First-principles data

amorphous SiO2 with 4.1 F per nm², reaction F* + aniline → NHPh* + HF, 1.45 nm² cell by rev-vdW-DF2//r²SCAN+rVV10 (remark: r2SCAN+rVV10 missed its lab check on barriers; one patch of a glass that a learned potential made; the slab has a lower form) → activation barrier from the adsorbed state 1.35 eV, transition-state energy relative to the separated reactants 0.76 eV
C vacancy with 3 N in place of 3 Si beside it near the interface of SiO2 on the polar faces of 4H-SiC, in the 4H-SiC, 3.8 Å away from interface 1 with SiO₂, Si face (0001) by HSE06 (remark: one site in one model) → total spin moment in charge state +4 1 μ_B, maximum on-site spin moment from Hirshfeld partitioning, on C, charge state +4 0.46 μ_B
substrate-free MoS₂ monolayer with sulfur vacancies on 1/16 of its top-face S sites and adsorbed SF₆, adsorbed as the whole molecule, 0.72 per square nanometre by r²SCAN+rVV10 → surface distortion energy 0.00 eV, adsorbate deformation energy 0.00 eV, adsorbate-surface interaction energy E_int at the adsorbed geometry -0.29 eV, nonlocal dispersion contribution to the adsorption energy -0.24 eV
wurtzite-structure GaN containing 2.08 at.% lithium and 4.17 at.% hafnium relative to total cations, stress-free, Ga₄₅Hf₂LiN₄₈ SQS supercell, one configuration, monodomain by HSE06 (remark: not checked against measurements) → piezoelectric coefficient e33 0.90 C m⁻², piezoelectric coefficient e31 -0.43 C m⁻², piezoelectric coefficient e15 -0.28 C m⁻², effective e31 of a clamped film -0.68 C m⁻²
gas-phase reaction WCl6 → WCl5 + Cl by a collision-limit estimate on ωB97M(2)//PBE0-D3(BJ) (remark: not checked against measurements; spin-orbit coupling is treated only roughly) → common logarithm of an upper bound on the high-pressure-limit rate constant in s⁻¹ at 200 °C -4.6, common logarithm of an upper bound on the high-pressure-limit rate constant in s⁻¹ at 300 °C -0.7, common logarithm of an upper bound on the high-pressure-limit rate constant in s⁻¹ at 400 °C 2.0
wurtzite GaN doped with 58.3% Sc on the cation sites, no applied stress, one SQS realization with cell contents Sc₂₈Ga₂₀N₄₈ by r²SCAN+rVV10 → mean Bader charge on Sc atoms 1.89 e, mean Bader charge on Ga atoms 1.63 e, mean Bader charge on N atoms -1.78 e
H-passivated Ge(100)-2×1 with each dimer atom bonded to one H, full inhibitor layer of (dimethylamino)trimethylsilane (bound by SiMe3(NMe2) + H* → SiC3H9* + C2H7N), 1.28 nm² surface unit cell, packing density 3.1 molecules/nm² by rev-vdW-DF2//r²SCAN+rVV10 (remark: r2SCAN+rVV10 missed its lab check on layers' densities and losses; the full layer is unfavourable at 200 °C and 100 Pa; this layer may not form) → reaction energy per molecule, averaged over the layer 0.07 eV, reaction energy of re-inserting the least stable molecule into the layer 0.41 eV
O₂/RhAl(110) with mixed Al/Rh termination by detailed balance with unit sticking on r²SCAN+rVV10//rev-vdW-DF2 (remark: the same calculation in rev-vdW-DF2 missed its lab check on binding energies; some starts fell apart, so it may be short-lived) → log10 of the desorption rate constant in s⁻¹ at 200 °C 2.7, log10 of the desorption rate constant in s⁻¹ at 300 °C 5.1, log10 of the desorption rate constant in s⁻¹ at 400 °C 6.7
initially bare Mo(110), after adsorbing 14.3 H per nm², removal of one surface atom as Mo(g), 0.84 nm² cell by r²SCAN+rVV10 (remark: not checked against measurements; an upper bound) → energy cost of removal at the easiest site found, with any ligands abstracted from the surface 7.76 eV
hydrogenated amorphous silicon carbonitride (SiCN:H) with 21% H (modelled as Si46N32C26H28), reaction Si-H + NH3 → Si-NH2 + H2 of one molecule with one Si-H bond, at one 1.49 Å bond picked for a low transition state, with the attacked Si bonded to 1 H and 3 C, and the leaving H to 1 Si, at the transition state by r²SCAN+rVV10 (remark: the glass is a bond-switching model; other bonds change too; the highest of 2 saddles) → magnitude of the imaginary frequency with all other glass atoms fixed 163 1/cm, r(Si_attacked–H_leaving) 2.11 Å, Si–N distance (attacked atom to the molecule's N) 1.94 Å, distance between the attacking molecule's nitrogen and the transferring hydrogen 1.02 Å, H–H distance between the leaving and transferred atoms 2.09 Å
gas-phase reaction H2O + SiH(OSiH3)3 → H2 + Si(OH)(OSiH3)3, second reactant: a molecular model of a hydride; surface modeled: silica by ωB97M-V//ωB97X-D3(BJ) (remark: not checked against measurements) → enthalpy of activation at 298 K (singlet pathway, from separated reactants) 131.6 kJ mol⁻¹
amorphous Si₃N₄ surface with 4.3 NH₂ nm⁻² and 4.3 NH nm⁻², reaction N-H* + HfCp(NMe2)3 → N-Hf(C5H5)(NMe2)2* + HNMe2 (HfCp(NMe2)3 = (cyclopentadienyl)tris(dimethylamido)hafnium) at a full inhibitor layer of benzotriazole (bound by benzotriazole + NH2* → C6H4N3* + NH3; 3.4 per nm²), less one molecule per cell,, supercell area 1.16 nm², p_gas = 10 Pa by transition-state theory on r²SCAN+rVV10 (remark: not checked against measurements; its edge-sharing tetrahedra may be unusually reactive; one patch of a glass that a learned potential made; the slab has a lower form; with estimated vibrations) → Arrhenius activation energy at 250 °C, relative to the adsorbed state 1.71 eV, log10 of the attempt frequency for reaction from the adsorbed state in s⁻¹ at 250 °C 9.0, log10 of the first-order rate constant for reaction of the adsorbed species, in s⁻¹, at 250 °C -7.5, log k_b (base 10, backward reaction, s⁻¹) at 250 °C 9.5, log10 of the fraction of impinging molecules that react at 250 °C -18.1